Computed values

Task: estimate the HSE06-D3(BJ)//r2SCAN+rVV10 result for the reaction HfCl4 → HfCl3* + Cl* at a full inhibitor layer of 3-hexyne (bound by hexyne + H* → C6H11*; 2.8 per nm²) on OH-covered wurtzite CoO(0001) (5.7 bridging OH/nm²) as a model for the native oxide on Co (1.40 nm² of surface per supercell) (remark: not checked against measurements; the top may be a constrained point on the way into the layer; the top of the way in, as none of the reaction's own was located).
Answer: apparent barrier (transition state vs. separated reactants) 0.20 eV and shift of the transition-state energy by the inhibitor, inhibited less uninhibited surface, each at its best site 3.16 eV